First-principles data

ωB97M-V//ωB97X-D3(BJ) predicts that gaseous SnMe2(GeH3) (name: (germyl)dimethyltin) (remark: not checked against measurements) has an adiabatic electron affinity of 2.02 eV.
r²SCAN+rVV10 predicts that the band of the rock of SiH3 bonded to Si (2 modes per cell) at the reacting site after the step Si2H6(g) → Si2H5* + H* (at two bonded surface atoms (bare Ge and bare Ge)) on H/Ge(110) (H-capped everywhere but the reacting site) (in-plane cell area of 1.4 nm²) (remark: the product may have lower forms) has a fraction of the band's vibrational character from the assigned motion of 66 %.